r2SCAN predicts that LiTa4B5 (space group Cmcm) has a bulk modulus of 221 GPa.

r2SCAN gives KNa3Pd4P8 (space group P-1, No. 2) a volume of 18.1 Å³ per atom.

r²SCAN+rVV10 gives a 2H-MoTe2(0001) slab an ionization potential of 5.05 eV. When it is measured, the ionisation energy is 4.9 eV ((0001) face, photoemission).

r2SCAN gives Ba2Os2Cu4P5 (space group I4/mmm, No. 139) a volume of 18.4 Å³ per atom.

r2SCAN predicts that NbPt3 (space group Pmmn, No. 59) has a shear modulus of 90 GPa and a Young's modulus of 244 GPa.

B3LYP gives Ca27PdC26Se9 (space group P3m1, No. 156) a volume of 19.9 Å³ per atom.

r²SCAN+rVV10 gives VCrP (space group Pnma, No. 62) a largest atomic moment of 1.73 μB, a magnetisation of 0.00 T, a size of the spin polarisation at Fermi level of 0.00 % and a lead of parallel spins over the best other order of -13 meV per magnetic atom.

r2SCAN gives KCuCO3 (space group Ibca, No. 73) a net moment of 0.00 μB per atom.

r2SCAN gives Y5HfAl3Si6 (space group Imm2) a mean energy of a set of vacancies of 2.13 eV.

r2SCAN predicts that TlCu5S3 (space group Cmcm, No. 63) has a volume of 18.1 Å³ per atom.

r2SCAN gives famatinite-type In3GaAs4 a density of 5.50 g/cm³, an energy above competing phases of 9 meV/atom and a cohesive energy of 3.08 eV/atom.

r²SCAN+rVV10 gives Y2Ge2SCl (space group P4/nmm, No. 129) a volume of 20.7 Å³ per atom.